Calculated properties

vacancy-compensated Mg-doped Pca2₁ HfO₂, Mg on 3.12% of cation sites and vacancies on 1.56% of O sites, (111) film, εxx = εyy = +2%, single SQS cell (Hf₃₁MgO₆₃); r2SCAN+rVV10; average Bader charge of Mg: 1.77 e; average Bader charge of Hf: 2.73 e; average Bader charge of O: -1.37 e
dissociation of adsorbed NHNH into 2 adsorbed NH on Cu(111); rev-vdW-DF2 (remark: not checked against measurements); reaction energy with each species adsorbed separately: -0.92 eV
asymmetric high-angle Σ27 GB in fcc Rh (35.4°) with (1 4̄ 1) and (1̄1 4̄ 5) terminating planes and interstitial C, position 16 in the MLIP stability order of 129 sites (most stable = 1), coverage of 1.09 solute atoms per nm²; DFT (r2SCAN); minimum C-Rh internuclear distance: 1.90 angstrom; Q_Bader of solute C: -0.45 e; carbon solute atomic volume from Voronoi tessellation: 10.3 Å^3
aqueous-phase [Cu(C₂H₇NO)₂(H₂O)₂]2+, octahedral, doublet, ligand bound by 2 alcohol OH and 2 amine N, protonated at coordinated alcohol O ×2; ligand, in any protonation state: ethanolamine; ωB97M-V/SMD//B3LYP-D4 with no outer waters; HOMO level: -10.274 eV; LUMO energy (may be a diffuse state): -0.677 eV; continuum solvation energy: -815.0 kJ/mol; dipole moment relative to the centre of mass: 4.22 D
HfO₂ (monoclinic, (001) orientation) on SiO₂ (amorphous), Si atom (bonded to 4 O at 1.61 to 1.64 Å; 5.7 Å into the amorphous SiO2 from the interface) in a stack; hybrid DFT (HSE06) (remark: one small model of the interface); q_Si (IAO, ground state): 1.86 e
H interstitial in amorphous In-Ga-Zn-O (In:Ga:Zn = 3:1:1), model 5 (168 atoms/cell); r2SCAN + transition-state theory (remark: a learned potential made the glass; the activation energy is too high, to judge by measurements); base-10 logarithm of the defect diffusivity in cm²/s at 100 °C in the +1 charge state: -17.8; base-10 logarithm of the defect diffusivity in cm²/s at 200 °C in the +1 charge state: -14.1; base-10 logarithm of the defect diffusivity in cm²/s at 300 °C in the +1 charge state: -11.8; base-10 logarithm of the defect diffusivity in cm²/s at 400 °C in the +1 charge state: -10.2
the product complex of the gas-phase ligand exchange Ru(Me-amd)2(CO)2 + SiH2Cl2 → Ru(Me-amd)Cl(CO)2 + SiH2ClN(C(CH3)(NCH3))(CH3), singlet; Me-amd: N,N'-dimethylacetamidinate; ωB97X-D3(BJ); length of the Ru–N bond that is cleaved in the reaction: 2.19 angstrom; MBO(Ru–N) for the bond broken during the reaction: 0.36; length of the Si–Cl bond that is cleaved in the reaction: 2.57 angstrom; MBO(Si–Cl) for the bond broken during the reaction: 0.41; Ru-Cl bond distance (bond that forms during the reaction): 2.41 angstrom; Mayer bond order of the new Ru–Cl bond made by the reaction: 0.70
non-crystalline Ga-Zn oxide of metal composition Ga:Zn = 1:2, O atom (neighbours Zn at 1.97 Å (which has 4 O), Zn at 1.98 Å (4 O), Zn at 1.99 Å (5 O), Zn at 2.06 Å (4 O); 2.74 Å from the defect) at an O vacancy (charge +1; the missing O was bonded to 1 Ga and 2 Zn; nearest metals Zn at 1.4 Å, Ga at 1.8 Å, Zn at 3.0 Å, Zn at 3.3 Å and Ga at 3.4 Å); LAK on r2SCAN geometries (remark: a learned potential made the glass; this form is never the stable one in HSE06); Ns↑ − Ns↓ in the atom's PAW sphere: 0.005 electrons; p-orbital spin population in the atom's PAW sphere: 0.055 electrons